Within r²SCAN-D4//ωB97X-D3(BJ), the gas-phase ion-pair formation e⁻ + In(NH2)(NHtBu)2 → In(NHtBu)2⁺ + NH2⁻ + e⁻ (remark: not checked against measurements) is found to have a thermochemical reaction threshold ΔE(0 K) of 8.20 eV. the gas-phase dissociative electron attachment e⁻ + VCl3(NHtBu) → VCl3 + NHtBu⁻ was studied in B2GP-PLYP-D3(BJ)//ωB97X-D3(BJ) (remark: not checked against measurements; spin-contaminated), where its thermochemical reaction threshold ΔE(0 K) equals 1.81 eV. the gas-phase ion-pair formation e⁻ + SnF4(NH3) → SnF4⁻ + NH3⁺ + e⁻ was studied in CCSD(T)//ωB97X-D3(BJ) (remark: not checked against measurements), where its thermochemical reaction threshold ΔE(0 K) equals 8.97 eV. Within PBE0-D3(BJ)//ωB97X-D3(BJ), the gas-phase dissociative electron attachment e⁻ + Zr(NHtBu)(OMe)3 → Zr(OMe)3⁻ + NHtBu (remark: not checked against measurements) is found to have a thermochemical reaction threshold ΔE(0 K) of 3.66 eV. Within B2GP-PLYP-D3(BJ)//ωB97X-D3(BJ), the gas-phase ion-pair formation e⁻ + Cr(CO)5(NCMe) → Cr(CO)4(NCMe)⁻ (rearranged) + CO⁺ + e⁻ (NCMe: acetonitrile) (remark: not checked against measurements; spin-contaminated) is found to have a thermochemical reaction threshold ΔE(0 K) of 15.00 eV. the H-loss channel forming SbH(NiPr2)⁻ in DEA to gaseous SbH2(NiPr2) was studied in r²SCAN-D4//ωB97X-D3(BJ) (remark: not checked against measurements), where its thermochemical reaction threshold ΔE(0 K) equals 1.46 eV. the gas-phase dissociative ionization e⁻ + LaCl2(NEt2) → LaCl2⁺ + NEt2 + 2 e⁻ was studied in ωB97M-V//ωB97X-D3(BJ) (remark: not checked against measurements), where its thermochemical reaction threshold ΔE(0 K) equals 9.65 eV. Within B2GP-PLYP-D3(BJ)//ωB97X-D3(BJ), the gas-phase dissociative electron attachment e⁻ + SnF(hmds) → Sn(hmds)⁻ + F (hmds: bis(trimethylsilyl)amido) (remark: not checked against measurements) is found to have a thermochemical reaction threshold ΔE(0 K) of 4.18 eV. the gas-phase ion-pair formation e⁻ + CuCl(PMe3) → Cu(PMe3)⁺ + Cl⁻ + e⁻ was studied in CCSD(T)//ωB97X-D3(BJ) (remark: not checked against measurements), where its thermochemical reaction threshold ΔE(0 K) equals 6.85 eV. Within r²SCAN-D4//ωB97X-D3(BJ), the gas-phase dissociative ionization e⁻ + Co(C2Me2)(CO)2(NO) → Co(C2Me2)(CO)2⁺ + NO + 2 e⁻ (C2Me2: 2-butyne) (remark: not checked against measurements) is found to have a thermochemical reaction threshold ΔE(0 K) of 9.00 eV. Within ωB97M-V//ωB97X-D3(BJ), the gas-phase dissociative ionization e⁻ + Mg(NH2)(NHtBu) → Mg(NH2)⁺ + NHtBu + 2 e⁻ (remark: not checked against measurements) is found to have a thermochemical reaction threshold ΔE(0 K) of 10.39 eV. the gas-phase ion-pair formation e⁻ + ScCl2(OiPr) → ScCl2⁻ + OiPr⁺ (rearranged) + e⁻ was studied in CCSD(T)//ωB97X-D3(BJ) (remark: not checked against measurements; spin-contaminated), where its thermochemical reaction threshold ΔE(0 K) equals 9.53 eV. Within r²SCAN-D4//ωB97X-D3(BJ), the gas-phase ion-pair formation e⁻ + PtCl2(cod) → PtCl2⁻ + cod⁺ + e⁻ (cod: 1,5-cyclooctadiene) (remark: not checked against measurements) is found to have a thermochemical reaction threshold ΔE(0 K) of 8.39 eV. Within ωB97M-V//ωB97X-D3(BJ), the gas-phase dissociative ionization e⁻ + SbCl2(OiPr) → SbCl(OiPr) + Cl⁺ + 2 e⁻ (remark: not checked against measurements) is found to have a thermochemical reaction threshold ΔE(0 K) of 16.54 eV. Within B2GP-PLYP-D3(BJ)//ωB97X-D3(BJ), the gas-phase ion-pair formation e⁻ + MoO(NMe2) → MoO⁻ + NMe2⁺ (rearranged) + e⁻ (remark: not checked against measurements; a ground state's spin is unsure) is found to have a thermochemical reaction threshold ΔE(0 K) of 8.45 eV. the gas-phase dissociative electron attachment e⁻ + SeMe(NEt2) → SeMe + NEt2⁻ was studied in PBE0-D3(BJ)//ωB97X-D3(BJ) (remark: not checked against measurements), where its thermochemical reaction threshold ΔE(0 K) equals 1.34 eV.